Calculations on InAlP2 (P-4m2) (-1% biaxial strain in the (001) plane) with GFN1-xTB (tight binding) yield an atomic volume of 23.6 Å3/atom. With PET-OMat-S (machine-learned potential), we obtain for TaTi2C3 (tantalum titanium carbide) (#71) an atomic volume of 10.6 Å3/atom. Calculations on Rb3NbO8 (rubidium niobium oxide) (#121) with PBEsol yield an atomic volume of 16.5 Å3/atom. Calculations on Al3NP2 (P3m1) with r2SCAN+rVV10 yield an atomic volume of 16.8 Å3/atom. With SevenNet-l3i5 (machine-learned potential), we obtain for CaMn2Sb2 (P-3m1) (at 2 GPa) an atomic volume of 21.6 Å3/atom. Calculations on zinc-blende GeC (F-43m) (+3.6% uniaxial strain along [111]) with GFN1-xTB (tight binding) yield an atomic volume of 12.7 Å3/atom. With PBE, we obtain for Mg5PbSeTe5 (#156) an atomic volume of 35.0 Å3/atom. Calculations on Ba2HfTaO6 (barium hafnium tantalum oxide) (#123) with MACE-MPA-0 (machine-learned potential) yield an atomic volume of 14.5 Å3/atom.